HSE gives ordered Hf₀.₅Zr₀.₅RhPdAg (Pmmm) (2 + 2 superlattice) a calculated band gap of 0.00 eV.
DFT-LDA predicts that VCr₂ (Fd3̄m) has a ΔEf of 0.06 eV per atom.
PET-MAD-S 1.6 (machine-learned potential) gives CaBeSbH (P3m1) a volume of 17.3 A^3/atom.
SevenNet-l3i5+D3(BJ) (machine-learned potential) predicts that RbKCdO2 (I4mm) has a volume of 23.1 A^3/atom.